Task: estimate the DFT (r2SCAN) result for the interfacial fluorine interstitial in coincidence-matched NiAl(110)/Ru(0001) (A = 0.93 nm² per solute, coincidence lattice of 8:15 surface meshes, azimuthal rotation 30°, Ru strained by -0.2% and -2.2%) (remark: not checked against measurements; an idealized interface, with no sites tried inside the Ru).
Answer: lowest segregation energy relative to an interstitial site in bulk NiAl (negative = favored) -0.85 eV

Q: What does DFT (r2SCAN) give for interstitial C at the coincidence interface of NiAl(110) with bcc Ta(110) (most favorable interstitial site, one solute per 0.70 nm² of interface, 2:3 coincidence of surface cells, twist angle 0°, in-plane strains of 0.1% and 0.1% in Ta) (remark: not checked against measurements; an idealized interface, with no sites tried inside the Ta)?
A: The segregation energy from the NiAl lattice interior, interstitial reference site (negative = stable segregation) is -3.68 eV.

Task: estimate the DFT (PBEsol) result for B at an interstitial site of the Σ5 (310)[001] symmetrical tilt boundary in CsCl-structured NiAl (1 solute atom per 0.78 nm²) (remark: not checked against measurements).
Answer: lowest segregation energy relative to an interstitial site in bulk NiAl (negative = favored) -3.53 eV

Q: What does DFT (r2SCAN) give for interstitial B at the coincidence interface of NiAl(110) with O-terminated α-quartz SiO2(0001) (most stable interstitial site, one solute atom per 1.74 nm², matched at 15:8 surface cells, rotated by 30°, SiO2 strained by 2.9% and 0.8%) (remark: not checked against measurements; an idealized interface, with no sites tried inside the SiO2; the partner has distorted)?
A: The segregation energy from the NiAl lattice interior, interstitial reference site (negative = stable segregation) is -3.26 eV.

Task: estimate the DFT (r2SCAN) result for interstitial O at the NiAl(110)/Ta-terminated WC-type TaN(0001) interface (interfacial solute density of one atom per 1.51 nm², 13:20 surface cells in coincidence at 16.1°, TaN side strained by 1.5% and -0.6%) (remark: not checked against measurements; an idealized interface, with no sites tried inside the TaN).
Answer: lowest segregation energy relative to an interstitial site in bulk NiAl (negative = favored) -2.54 eV

Q: What does DFT (r2SCAN) give for interstitial O at the metastable form of the coincidence interface of NiAl(110) with N-terminated wurtzite AlN(000-1) (one solute atom per 0.93 nm², matched at 8:11 surface cells, rotated by 12.4°, AlN strained by 3.7% and -2.7%) (remark: not checked against measurements; an idealized interface, with no sites tried inside the AlN; the clean interface may be only metastable)?
A: The lowest segregation energy relative to an interstitial site in bulk NiAl (negative = favored) is -2.72 eV.